| crystal | case | theory | remark | core-level O 1s binding-energy shift (relative to O bonded to C in gaseous AcOH) [eV] |
|---|---|---|---|---|
| Y₂O₃(111) (bixbyite, fluorinated, bridging F at 3.1 nm⁻²) | O atom (in C2H3O2; bonded to C, and to Y of the surface) of reacted acetic acid (split into C2H3O2 (on Y) and H (on O)), coverage 0.52 per nm² | HSE06 ΔSCF on r²SCAN+rVV10 geometries | not checked against measurements; other products may be lower | -1.43 |